DFT results

gordonite (MgAl2(PO4)2(OH)2·8H2O)
functional: HSE06
calculated bandgap energy: 7.00 eV

ordered YAu2Ga1.5Al0.5 (space group P-4m2)
functional: r²SCAN
λ_dip (reflectance): 390 nm
reflectance at the dip minimum: 42 %

VFeSi2 (vanadium iron silicide) (space group Immm)
functional: r²SCAN
closest Fe–Si contact distance: 2.25 Å
closest V–Si contact distance: 2.54 Å

Rb2NaNiF6 (rubidium sodium nickel fluoride) (space group I4/mmm)
functional: r2SCAN+U
volumetric mass density: 4.21 g/cm³

Hf-Cu-Zn compound HfCu2Zn10 (space group Fmmm)
functional: r²SCAN
Cu NQCC (absolute value): 8.10 MHz
highest Cu NQR frequency: 4.58 MHz

C10H10FeN12O2 (space group P21/c)
functional: r2SCAN + spin-orbit coupling
hole-band spin splitting: 0.00 meV
linear spin-splitting coefficient for holes: 0.00 eV Å
conduction-band spin splitting: 0.00 meV
SOC-induced spin-splitting parameter α (conduction band): 0.00 eV Å

ZrAgInGa (space group Pmmm)
functional: r²SCAN
calculated bandgap energy: 0.00 eV

ordered W0.5Mo0.5CoP2 (space group P-6m2)
functional: r²SCAN
EFG tensor eigenvalue Vzz for W: -15.0 ×10²¹ V/m²
W-site field-gradient asymmetry parameter: 0.00
EFG tensor eigenvalue Vzz for Mo: -5.12 ×10²¹ V/m²
Mo-site field-gradient asymmetry parameter: 0.00
Mo NQCC (absolute value): 2.72 MHz
highest Mo NQR frequency: 0.817 MHz